Computed values

* pyrochlore iridate Y₂Ir₂O₇, iridium-site antimony, substituted fraction x = 1/8: optB88-vdW N(E) within ~0.4 eV of EF 0.380 states/eV per atom
* Hf₂TaNb₃N₆ (P3m1): MS-B86bl N(E) within ~0.4 eV of EF 0.263 states/eV per atom
* ScCu₄Al (F4̄3m): SOGGA N(E) within ~0.4 eV of EF 0.278 states/eV per atom
* LaFeAl₁₁ (P1̄): DFT-LDA N(E) within ~0.4 eV of EF 0.467 states/eV per atom